Calculated properties

According to HSE06, defect complex of an oxygen vacancy and an added sulfur atom near the a-Al2O3/a-InGaZnO4 heterointerface (0.6 Å deep in a-Al2O3, measured from interface 1) (remark: one site in one model; the passivant doesn't stay bonded at the defect; this method missed its lab check) has an isotropic HFCC (33S) of the atom with the largest spin population, charge state +3 of 17.8 MHz.